First-principles data

1. gas-phase reaction BHCl2 → BCl2 + H: PBE0-D3(BJ) (remark: not checked against measurements) bond dissociation enthalpy at 298 K 419.9 kJ/mol, reaction entropy at 298 K and 1 bar 117 J/(mol K)
2. gas-phase reaction CuCl(C2H4) → CuCl + C2H4: r2SCAN-D4//PBE0-D3(BJ) (remark: this method missed its lab check) bond dissociation enthalpy at 298 K 198.6 kJ/mol
3. the gas-phase reaction SF → S + F: r2SCAN-D4//PBE0-D3(BJ) (remark: not checked against measurements) bond dissociation enthalpy at 298 K 358.6 kJ/mol
4. the gas-phase reaction SiMe3(NMe2) → SiMe2(NMe2) + Me: ωB97M(2)//PBE0-D3(BJ) bond dissociation enthalpy at 298 K 384.1 kJ/mol